Simulation summary

amorphous In-Zn mixed oxide with a molar In-to-Zn ratio of 1:1, O atom (neighbours Zn at 1.92 Å (which has 4 O), Zn at 2.02 Å (4 O), In at 2.13 Å (6 O), Zn at 2.45 Å (5 O); 2.28 Å from the defect) at an O vacancy (charge 0; the missing O was bonded to 1 In and 3 Zn; nearest metals In at 1.5 Å, Zn at 1.7 Å, Zn at 2.4 Å, Zn at 2.4 Å and In at 3.4 Å)
functional: LAK on r2SCAN geometries
remark: such values missed their lab check; a learned potential made the glass; the sign means little, as η is near 1
quadrupole coupling C_Q of ¹⁷O: -2.64 MHz
field-gradient asymmetry η: 0.94

amorphous In-Ga-Zn oxide (In:Ga:Zn = 1:3:6), O atom (bonded to 2 In and 2 Zn; 2.82 Å from the defect) at interstitial H (charge +1; as a hydroxyl; nearest metals Zn at 2.4 Å, Zn at 2.5 Å, Zn at 2.6 Å, Zn at 2.8 Å and Zn at 2.9 Å)
functional: HSE06 on r2SCAN geometries
remark: such values missed their lab check; a learned potential made the glass; includes a lasting rearrangement of the glass
quadrupole coupling C_Q of ¹⁷O: 2.83 MHz

amorphous InGaZnO4 (cooled at 270 K/ps), O atom (bonded to 3 Ga and 1 Zn; 3.14 Å from the defect) at an O vacancy holding one H (charge +1; as H on metal; the missing O was bonded to 1 In and 3 Zn; nearest metals Zn at 1.9 Å, Zn at 1.9 Å, Zn at 2.3 Å, In at 2.4 Å and Ga at 3.6 Å)
functional: r2SCAN
remark: such values missed their lab check; a learned potential made the glass
quadrupole coupling C_Q of ¹⁷O: -2.98 MHz
field-gradient asymmetry η: 0.36

a-InGaZnO (In:Ga:Zn = 1:1:2), O atom (bonded to 2 In and 2 Zn; 3.66 Å from the defect) at an O vacancy (charge 0; the missing O was bonded to 3 In and 1 Zn; nearest metals In at 1.8 Å, Zn at 1.8 Å, In at 2.2 Å, In at 2.9 Å and Zn at 3.7 Å)
functional: r2SCAN
remark: such values missed their lab check; a learned potential made the glass
quadrupole coupling C_Q of ¹⁷O: 2.13 MHz
field-gradient asymmetry η: 0.79

a-InGaZnO (In:Ga:Zn = 2:1:1), O atom (bonded to 3 In and 1 Zn at 1.93 to 2.21 Å), defect-free quenched configuration #6
functional: r2SCAN with semicore states
remark: such values missed their lab check; a learned potential made the glass; the sign means little, as η is near 1
quadrupole coupling C_Q of ¹⁷O: -1.53 MHz

a-InGaZnO (In:Ga:Zn = 1:3:2), O atom (bonded to 2 Ga and 1 Zn; 2.52 Å from the defect) at an O vacancy holding one H (charge -1; as H on metal; the missing O was bonded to 1 In and 2 Ga; nearest metals Ga at 1.5 Å, Ga at 1.7 Å, In at 2.7 Å, Zn at 3.1 Å and In at 3.5 Å)
functional: HSE06 on r2SCAN geometries
remark: such values missed their lab check; a learned potential made the glass; metals trap two of the electrons, and in HSE06 such forms are almost never as stable as charge +1
quadrupole coupling C_Q of ¹⁷O: 5.52 MHz

amorphous In-Ga mixed oxide with a molar In-to-Ga ratio of 1:1, O atom (bonded to 1 In and 2 Ga at 1.86 to 2.13 Å), defect-free quenched configuration #3
functional: HSE06 on r2SCAN geometries
remark: such values missed their lab check; a learned potential made the glass
quadrupole coupling C_Q of ¹⁷O: 5.48 MHz

amorphous In-Ga-Zn oxide (In:Ga:Zn = 3:2:1), O atom (bonded to 3 In; 3.03 Å from the defect) at an O vacancy holding one H (charge -1; as H on metal; the missing O was bonded to 2 In, 1 Ga and 1 Zn; nearest metals Ga at 2.1 Å, In at 2.1 Å, Zn at 2.4 Å, In at 2.5 Å and In at 3.6 Å)
functional: r2SCAN
remark: such values missed their lab check; a learned potential made the glass; metals trap two of the electrons, and in HSE06 such forms are almost never as stable as charge +1; includes a lasting rearrangement of the glass
quadrupole coupling C_Q of ¹⁷O: 3.83 MHz
field-gradient asymmetry η: 0.54

amorphous In-Ga-Zn oxide (In:Ga:Zn = 3:1:1), O atom (bonded to 2 In, 1 Ga and 1 Zn; 3.96 Å from the defect) at an O vacancy (charge +2; the missing O was bonded to 1 In and 2 Ga; nearest metals Ga at 2.0 Å, In at 2.1 Å, Ga at 2.3 Å, Zn at 2.7 Å and In at 3.4 Å)
functional: HSE06 on r2SCAN geometries
remark: such values missed their lab check; a learned potential made the glass
quadrupole coupling C_Q of ¹⁷O: -2.60 MHz

amorphous In-Ga-Zn oxide (In:Ga:Zn = 4:2:3), O atom (neighbours In at 2.11 Å (which has 5 O), In at 2.14 Å (6 O), In at 2.18 Å (5 O); 2.56 Å from the defect) at an O vacancy (charge +2; the missing O was bonded to 1 In, 2 Ga and 1 Zn; nearest metals In at 2.2 Å, Ga at 2.2 Å, Ga at 2.4 Å, Zn at 3.1 Å and Ga at 3.2 Å)
functional: LAK on r2SCAN geometries
remark: such values missed their lab check; a learned potential made the glass; the structure isn't a minimum in HSE06
quadrupole coupling C_Q of ¹⁷O: 4.42 MHz
field-gradient asymmetry η: 0.54

amorphous In-Ga-Zn oxide (In:Ga:Zn = 2:2:1), O atom (bonded to 1 In, 1 Ga and 1 Zn at 1.82 to 2.16 Å), defect-free, quenched sample 1
functional: LAK on r2SCAN geometries
remark: such values missed their lab check; a learned potential made the glass
quadrupole coupling C_Q of ¹⁷O: 3.96 MHz

amorphous In-Ga-Zn oxide (In:Ga:Zn = 1:4:1), O atom (bonded to 2 In and 2 Ga; 2.50 Å from the defect) at an O vacancy holding one H (charge -1; as H on metal; the missing O was bonded to 1 In and 2 Ga; nearest metals Ga at 1.7 Å, In at 1.8 Å, Ga at 2.3 Å, Ga at 3.2 Å and Ga at 3.3 Å)
functional: LAK on r2SCAN geometries
remark: such values missed their lab check; a learned potential made the glass; metals trap two of the electrons, and in HSE06 such forms are almost never as stable as charge +1
quadrupole coupling C_Q of ¹⁷O: 3.01 MHz

In2O3 (amorphous), O atom (bonded to 3 In at 1.99 to 2.11 Å), defect-free quenched configuration #3
functional: HSE06 on r2SCAN geometries
remark: such values missed their lab check; a learned potential made the glass
quadrupole coupling C_Q of ¹⁷O: 5.33 MHz

amorphous In-Zn mixed oxide with a molar In-to-Zn ratio of 1:2, O atom (bonded to 2 In and 2 Zn at 2.04 to 2.13 Å) (the higher in coupling of 2 such), defect-free quenched configuration #2
functional: LAK on r2SCAN geometries
remark: such values missed their lab check; a learned potential made the glass
quadrupole coupling C_Q of ¹⁷O: 2.70 MHz

amorphous Ga-Zn oxide (Ga:Zn = 1:1), O atom (bonded to 3 Ga; to 3 Ga and 1 Zn without the defect; 3.89 Å from the defect) at an O vacancy (charge +2; the missing O was bonded to 1 Ga and 3 Zn; nearest metals Ga at 2.1 Å, Zn at 2.2 Å, Zn at 2.2 Å, Zn at 2.2 Å and Ga at 3.0 Å)
functional: LAK on r2SCAN geometries
remark: such values missed their lab check; a learned potential made the glass; includes a lasting rearrangement of the glass
quadrupole coupling C_Q of ¹⁷O: 4.12 MHz

a-InGaZnO (In:Ga:Zn = 3:1:2), O atom (bonded to 2 In and 2 Zn; 3.58 Å from the defect) at an O vacancy (charge +2; the missing O was bonded to 1 In, 1 Ga and 2 Zn; nearest metals Zn at 2.3 Å, In at 2.7 Å, Zn at 2.7 Å, Ga at 2.9 Å and Ga at 3.3 Å)
functional: LAK on r2SCAN geometries
remark: such values missed their lab check; a learned potential made the glass
quadrupole coupling C_Q of ¹⁷O: -1.75 MHz

amorphous In-Zn oxide (In:Zn = 5:1), O atom (bonded to 4 In; to 3 In without the defect; 3.41 Å from the defect) at an O vacancy holding two H (charge +2; as one H on metal and a hydroxyl; the missing O was bonded to 3 In; nearest metals In at 2.1 Å, In at 2.1 Å, In at 2.3 Å, In at 3.4 Å and In at 3.6 Å)
functional: r2SCAN
remark: such values missed their lab check; a learned potential made the glass; includes a lasting rearrangement of the glass
quadrupole coupling C_Q of ¹⁷O: 4.52 MHz
field-gradient asymmetry η: 0.38

amorphous Ga-Zn mixed oxide with a molar Ga-to-Zn ratio of 5:1, O atom (bonded to 3 Ga; 2.51 Å from the defect) at an O vacancy (charge 0; the missing O was bonded to 2 Ga and 1 Zn; nearest metals Ga at 1.6 Å, Ga at 1.8 Å, Zn at 2.5 Å, Ga at 3.0 Å and Ga at 3.3 Å)
functional: r2SCAN
remark: such values missed their lab check; a learned potential made the glass
quadrupole coupling C_Q of ¹⁷O: 4.19 MHz
field-gradient asymmetry η: 0.69

amorphous In-Ga oxide (In:Ga = 3:1), O atom (bonded to 4 In; 2.93 Å from the defect) at an O vacancy holding one H (charge +1; as H on metal; the missing O was bonded to 4 In; nearest metals In at 2.0 Å, In at 2.4 Å, In at 2.5 Å, In at 2.6 Å and In at 3.2 Å)
functional: HSE06 on r2SCAN geometries
remark: such values missed their lab check; a learned potential made the glass
quadrupole coupling C_Q of ¹⁷O: 2.73 MHz

a-InGaZnO (In:Ga:Zn = 4:1:1), O atom (bonded to 3 In and 1 Zn at 1.98 to 2.48 Å), defect-free quenched configuration #1
functional: r2SCAN
remark: such values missed their lab check; a learned potential made the glass
quadrupole coupling C_Q of ¹⁷O: 3.10 MHz
field-gradient asymmetry η: 0.57

a-InGaZnO (In:Ga:Zn = 2:1:2), O atom (bonded to 1 In, 1 Ga and 2 Zn; 2.72 Å from the defect) at an O vacancy holding one H (charge -1; as H on metal; the missing O was bonded to 1 In, 1 Ga and 1 Zn; nearest metals Ga at 1.8 Å, Zn at 2.0 Å, In at 2.5 Å, Zn at 3.0 Å and Zn at 3.3 Å)
functional: HSE06 on r2SCAN geometries
remark: such values missed their lab check; a learned potential made the glass; it may ionize in a larger cell; metals trap two of the electrons, and in HSE06 such forms are almost never as stable as charge +1; includes a lasting rearrangement of the glass
quadrupole coupling C_Q of ¹⁷O: -3.05 MHz

amorphous Ga2O3, O atom (bonded to 4 Ga; 3.25 Å from the defect) at interstitial H (charge -1; as a hydroxyl; nearest metals Ga at 2.3 Å, Ga at 2.5 Å, Ga at 2.6 Å, Ga at 2.9 Å and Ga at 3.2 Å)
functional: LAK on r2SCAN geometries
remark: such values missed their lab check; a learned potential made the glass; metals trap two of the electrons, and in HSE06 such forms are almost never as stable as charge +1; includes a lasting rearrangement of the glass
quadrupole coupling C_Q of ¹⁷O: -1.79 MHz

a-InGaZnO (In:Ga:Zn = 1:1:4), O atom (bonded to 1 Ga and 2 Zn; 3.31 Å from the defect) at interstitial H (charge -1; as H on metal; nearest metals Zn at 1.6 Å, Zn at 2.0 Å, Zn at 2.5 Å, Zn at 2.7 Å and Zn at 3.1 Å)
functional: HSE06 on r2SCAN geometries
remark: such values missed their lab check; a learned potential made the glass; usually not the lowest form at this charge
quadrupole coupling C_Q of ¹⁷O: 4.58 MHz

amorphous In-Zn mixed oxide with a molar In-to-Zn ratio of 2:1, O atom (bonded to 2 In and 2 Zn; 3.26 Å from the defect) at an O vacancy holding one H (charge -1; as H on metal; the missing O was bonded to 3 In and 1 Zn; nearest metals In at 1.8 Å, In at 2.0 Å, Zn at 2.1 Å, In at 3.2 Å and In at 3.4 Å)
functional: HSE06 on r2SCAN geometries
remark: such values missed their lab check; a learned potential made the glass; it may ionize in a larger cell; metals trap two of the electrons, and in HSE06 such forms are almost never as stable as charge +1; includes a lasting rearrangement of the glass
quadrupole coupling C_Q of ¹⁷O: 1.97 MHz